First-principles data

Mo₂InGaO₈ (No. 44)
functional: SevenNet-l3i5 (machine-learned potential)
mean atomic volume: 11.9 Å3/atom

Nb₅Mo₃ (No. 65)
functional: SevenNet-0 (machine-learned potential)
min. optical phonon freq. at Γ (imag. as negative): 71.01 cm⁻¹

CdZn₄Se₂Te₃ (No. 160)
functional: hybrid DFT (HSE06)
remark: without LO-TO splitting
highest-frequency Γ mode without LO–TO splitting: 228 cm⁻¹

Al₂SnSi₃O₁₁ (No. 1)
functional: rigid-ion Morse (force field)
remark: doubtful: it includes the strain energy of another functional's geometry
alloy formation enthalpy from the P1̄ parent compounds Al₂Si₄O₁₁ and Al₂Sn₄O₁₁: 144.0 meV atom⁻¹

MgPb2Se3 (P-3m1), -1.2% biaxial strain in the (0001) plane
functional: DFT-PBEsol
mean atomic volume: 25.4 Å3/atom

B3As2Sb (Imm2), +3% uniaxial strain along [010]
functional: hybrid DFT (HSE06)
theoretical minimum direct band gap: 1.793 eV

KB2SbO6 (R-3)
functional: DFT (r2SCAN)
static dielectric constant ε_0: 6.3

Ga5P2As2Sb (R3m)
functional: GW (G0W0 from HSE06)
theoretical minimum direct band gap: 0.949 eV